DFT results

Rb3LiS2 in P21/m
functional: DFT-r2SCAN
ΔH_f: -1.26 eV/atom

LaRuP in P4/nmm
functional: DFT-PBE
magnetic moment per atom: 0.00 μB per atom

FeCeB2 in No. 62
functional: DFT-r2SCAN
ΔH_f: -0.36 eV/atom

Sn2MnGd6 in No. 189
functional: DFT-PBE
magnetic moment per atom: 4.91 μB per atom